Ga2Ir3Zn [P4/mmm] / PET-OMat-S (machine-learned potential) / single-crystal elastic constant C44 84.85 GPa / Poisson's ratio (Hill) 0.315 / longitudinal acoustic velocity (polycrystalline average) 4.623 km s⁻¹ / transverse elastic wave velocity in the polycrystal 2.402 km s⁻¹ / ΘD (elastic) 330.9 K